Computed values

Crystal, System, Method, Remark, Result
SiMe(OMe)3 adsorbed on bare Cu(111), "coverage 1.14 per nm², intact", r2SCAN+rVV10, -, "distortion energy of the surface on adsorption 0.06 eV; deformation energy of the adsorbate 0.11 eV; interaction term of the adsorption energy, with adsorbate and surface in their deformed geometries -1.18 eV; nonlocal vdW term of the adsorption energy -0.61 eV"
"BH3 adsorption complex on OH-covered amorphous HfO2, with 6.7 OH groups/nm²", "coverage 0.84 per nm², intact", r2SCAN+rVV10, "one small patch, and a learned potential made the glass", "distortion energy of the surface on adsorption 0.47 eV; deformation energy of the adsorbate 1.12 eV; interaction term of the adsorption energy, with adsorbate and surface in their deformed geometries -3.55 eV; nonlocal vdW term of the adsorption energy -0.25 eV; zero-point vibrational energy difference upon adsorption 0.18 eV; largest harmonic wavenumber of the adsorbed species 2445 cm-1"
clean GaAs(110) with adsorbed HBr, "coverage 0.74 per nm², intact", r2SCAN+rVV10, "at best metastable, as a reacted form is lower in r2SCAN+rVV10", "distortion energy of the surface on adsorption 0.03 eV; deformation energy of the adsorbate 0.00 eV; interaction term of the adsorption energy, with adsorbate and surface in their deformed geometries -0.42 eV; nonlocal vdW term of the adsorption energy -0.15 eV; zero-point vibrational energy difference upon adsorption 0.03 eV; largest harmonic wavenumber of the adsorbed species 2546 cm-1"
HfI4 on TiN(111) with surface NH groups at full coverage in the next nitrogen lattice positions, "coverage 1.08 per nm², intact", r2SCAN+rVV10, an idealized termination, "distortion energy of the surface on adsorption 1.48 eV; deformation energy of the adsorbate 4.40 eV; interaction term of the adsorption energy, with adsorbate and surface in their deformed geometries -7.79 eV; nonlocal vdW term of the adsorption energy -0.96 eV; zero-point vibrational energy difference upon adsorption 0.01 eV; largest harmonic wavenumber of the adsorbed species 143 cm-1"
"SF4 adsorbate on a bare silicon (100) substrate, p(2×2) buckled-dimer surface", "coverage 0.85 per nm², intact", r2SCAN+rVV10, "at best metastable, as a reacted form is lower in r2SCAN+rVV10", "distortion energy of the surface on adsorption 0.36 eV; deformation energy of the adsorbate 0.30 eV; interaction term of the adsorption energy, with adsorbate and surface in their deformed geometries -1.48 eV; nonlocal vdW term of the adsorption energy -0.23 eV; zero-point vibrational energy difference upon adsorption 0.02 eV; largest harmonic wavenumber of the adsorbed species 732 cm-1"
"NMe3 adsorbed on W(110), with half a layer of O in threefold hollows (2×1)", "coverage 0.88 per nm², intact", r2SCAN+rVV10, -, "distortion energy of the surface on adsorption 0.31 eV; deformation energy of the adsorbate 0.08 eV; interaction term of the adsorption energy, with adsorbate and surface in their deformed geometries -1.40 eV; nonlocal vdW term of the adsorption energy -0.48 eV"
"OH adsorbed on hydroxylated monoclinic ZrO2(-111), with 4.5 bridging OH per nm²", "coverage 0.75 per nm², intact", r2SCAN+rVV10, -, "distortion energy of the surface on adsorption 0.79 eV; deformation energy of the adsorbate 0.00 eV; interaction term of the adsorption energy, with adsorbate and surface in their deformed geometries -2.43 eV; nonlocal vdW term of the adsorption energy -0.15 eV; zero-point vibrational energy difference upon adsorption 0.15 eV; largest harmonic wavenumber of the adsorbed species 3681 cm-1"
"SiH3 on (2×1) Si0.5Ge0.5(100) with the dimer dangling bonds saturated by hydrogen, one H per dimer atom", "coverage 0.82 per nm², intact", r2SCAN+rVV10, "one random arrangement of the alloy; at best metastable, as a reacted form is lower in r2SCAN+rVV10; a bond of the surface opens", "distortion energy of the surface on adsorption 2.26 eV; deformation energy of the adsorbate 0.02 eV; interaction term of the adsorption energy, with adsorbate and surface in their deformed geometries -3.20 eV; nonlocal vdW term of the adsorption energy -0.16 eV; zero-point vibrational energy difference upon adsorption 0.10 eV; largest harmonic wavenumber of the adsorbed species 2198 cm-1"
C2H4 adsorbed on Ru(0001) bearing a monolayer H overlayer in fcc hollows, "coverage 0.99 per nm², intact", r2SCAN+rVV10, -, "distortion energy of the surface on adsorption 0.00 eV; deformation energy of the adsorbate 0.00 eV; interaction term of the adsorption energy, with adsorbate and surface in their deformed geometries -0.23 eV; nonlocal vdW term of the adsorption energy -0.18 eV; zero-point vibrational energy difference upon adsorption 0.02 eV; largest harmonic wavenumber of the adsorbed species 3216 cm-1"
CF4 adsorbed on a free monolayer of h-BN, "coverage 0.74 per nm², intact", r2SCAN+rVV10, -, "distortion energy of the surface on adsorption 0.00 eV; deformation energy of the adsorbate 0.00 eV; interaction term of the adsorption energy, with adsorbate and surface in their deformed geometries -0.21 eV; nonlocal vdW term of the adsorption energy -0.14 eV; zero-point vibrational energy difference upon adsorption 0.01 eV; largest harmonic wavenumber of the adsorbed species 1239 cm-1"
adsorbed HfI4 on bare Co(0001), "coverage 1.19 per nm², intact", r2SCAN+rVV10, -, "distortion energy of the surface on adsorption 0.25 eV; deformation energy of the adsorbate 3.41 eV; interaction term of the adsorption energy, with adsorbate and surface in their deformed geometries -7.91 eV; nonlocal vdW term of the adsorption energy -1.26 eV; zero-point vibrational energy difference upon adsorption 0.00 eV; largest harmonic wavenumber of the adsorbed species 124 cm-1"
O2 on the clean wurtzite ZnO(10-10) surface, "coverage 0.75 per nm², intact", r2SCAN+rVV10, -, "distortion energy of the surface on adsorption 0.01 eV; deformation energy of the adsorbate 0.00 eV; interaction term of the adsorption energy, with adsorbate and surface in their deformed geometries -0.27 eV; nonlocal vdW term of the adsorption energy -0.11 eV; zero-point vibrational energy difference upon adsorption 0.02 eV; largest harmonic wavenumber of the adsorbed species 1587 cm-1"
"SiMe3(OMe) adsorbed on bare θ-TaN(0001), ending in Ta", "coverage 1.12 per nm², intact", r2SCAN+rVV10, "the surface is metastable, as it has a lower form; at best metastable, as a reacted form is lower in r2SCAN+rVV10", "distortion energy of the surface on adsorption 0.19 eV; deformation energy of the adsorbate 1.35 eV; interaction term of the adsorption energy, with adsorbate and surface in their deformed geometries -2.63 eV; nonlocal vdW term of the adsorption energy -0.68 eV"
SiMe4 adsorbed on bare anatase TiO2(101), "coverage 0.86 per nm², intact", r2SCAN+rVV10, -, "distortion energy of the surface on adsorption 0.04 eV; deformation energy of the adsorbate 0.03 eV; interaction term of the adsorption energy, with adsorbate and surface in their deformed geometries -0.73 eV; nonlocal vdW term of the adsorption energy -0.35 eV"
"HBr adsorption complex on OH-covered amorphous Al2O3, with 7.2 OH groups/nm²", "coverage 0.90 per nm², intact", r2SCAN+rVV10, "one small patch, and a learned potential made the glass; the surface is metastable, as it has a lower form; at best metastable, as a reacted form is lower in r2SCAN+rVV10", "distortion energy of the surface on adsorption 0.06 eV; deformation energy of the adsorbate 0.04 eV; interaction term of the adsorption energy, with adsorbate and surface in their deformed geometries -0.62 eV; nonlocal vdW term of the adsorption energy -0.15 eV; zero-point vibrational energy difference upon adsorption 0.05 eV; largest harmonic wavenumber of the adsorbed species 1999 cm-1"
"SiH3Cl on clean NiSi(010) (Pnma setting, b the shortest axis)", "coverage 0.89 per nm², intact", r2SCAN+rVV10, "partly dissociated, with a bond stretched by over 18%; the thin slab distorts; the surface is metastable, as it has a lower form; at best metastable, as a reacted form is lower in r2SCAN+rVV10", "distortion energy of the surface on adsorption 0.32 eV; deformation energy of the adsorbate 3.98 eV; interaction term of the adsorption energy, with adsorbate and surface in their deformed geometries -5.53 eV; nonlocal vdW term of the adsorption energy -0.35 eV; zero-point vibrational energy difference upon adsorption -0.04 eV; largest harmonic wavenumber of the adsorbed species 2199 cm-1"
AsEt3 adsorbed on α-cristobalite SiO2(101) with 4.9 single silanols per nm², "coverage 0.61 per nm², intact", r2SCAN+rVV10, -, "distortion energy of the surface on adsorption 0.11 eV; deformation energy of the adsorbate 0.02 eV; interaction term of the adsorption energy, with adsorbate and surface in their deformed geometries -0.84 eV; nonlocal vdW term of the adsorption energy -0.35 eV"
CoCp2 adsorbed on bare amorphous InGaZnO4, "coverage 0.86 per nm², intact", r2SCAN+rVV10, "the gap nearly closes, so it's sensitive to the cell and method; one small patch, and a learned potential made the glass", "distortion energy of the surface on adsorption 0.23 eV; deformation energy of the adsorbate 0.11 eV; interaction term of the adsorption energy, with adsorbate and surface in their deformed geometries -2.00 eV; nonlocal vdW term of the adsorption energy -0.46 eV"
"AlCl3/GaN(10-10)-(NH2,H) with one NH2 on every top Ga and one H on every top N", "coverage 1.01 per nm², intact", r2SCAN+rVV10, -, "distortion energy of the surface on adsorption 1.37 eV; deformation energy of the adsorbate 2.09 eV; interaction term of the adsorption energy, with adsorbate and surface in their deformed geometries -6.29 eV; nonlocal vdW term of the adsorption energy -0.43 eV; zero-point vibrational energy difference upon adsorption 0.04 eV; largest harmonic wavenumber of the adsorbed species 668 cm-1"
"Hf(NMe2)4 adsorbed on hydroxylated bixbyite In2O3(111), with 3.4 bridging OH per nm²", "coverage 0.56 per nm², intact", r2SCAN+rVV10, "at best metastable, as a reacted form is lower in r2SCAN+rVV10; a bond of the surface opens", "distortion energy of the surface on adsorption 1.85 eV; deformation energy of the adsorbate 2.47 eV; interaction term of the adsorption energy, with adsorbate and surface in their deformed geometries -6.68 eV; nonlocal vdW term of the adsorption energy -1.10 eV"
SiF4 on an a-Si3N4 slab with 4.3 NH2 and 4.3 NH per nm², "coverage 0.86 per nm², intact", r2SCAN+rVV10, "one small patch, and a learned potential made the glass; the surface is metastable, as it has a lower form; at best metastable, as a reacted form is lower in r2SCAN+rVV10", "distortion energy of the surface on adsorption 0.26 eV; deformation energy of the adsorbate 1.46 eV; interaction term of the adsorption energy, with adsorbate and surface in their deformed geometries -2.67 eV; nonlocal vdW term of the adsorption energy -0.29 eV; zero-point vibrational energy difference upon adsorption 0.02 eV; largest harmonic wavenumber of the adsorbed species 925 cm-1"
clean NiAl(110) with adsorbed SF6, "coverage 1.08 per nm², intact", r2SCAN+rVV10, "at best metastable, as a reacted form is lower in r2SCAN+rVV10", "distortion energy of the surface on adsorption 0.00 eV; deformation energy of the adsorbate 0.00 eV; interaction term of the adsorption energy, with adsorbate and surface in their deformed geometries -0.21 eV; nonlocal vdW term of the adsorption energy -0.17 eV"
adsorbed MoOCl4 on bare Ir(111), "coverage 0.98 per nm², intact", r2SCAN+rVV10, "partly dissociated, with a bond stretched by over 18%; at best metastable, as a reacted form is lower in r2SCAN+rVV10", "distortion energy of the surface on adsorption 0.31 eV; deformation energy of the adsorbate 4.09 eV; interaction term of the adsorption energy, with adsorbate and surface in their deformed geometries -7.85 eV; nonlocal vdW term of the adsorption energy -0.92 eV; zero-point vibrational energy difference upon adsorption 0.02 eV; largest harmonic wavenumber of the adsorbed species 759 cm-1"
SiMe2(NMe2)2 adsorbed on bare β-Mo2N(001), "coverage 0.69 per nm², intact", r2SCAN+rVV10, "the surface is metastable, as it has a lower form", "distortion energy of the surface on adsorption 0.21 eV; deformation energy of the adsorbate 0.84 eV; interaction term of the adsorption energy, with adsorbate and surface in their deformed geometries -3.11 eV; nonlocal vdW term of the adsorption energy -0.97 eV"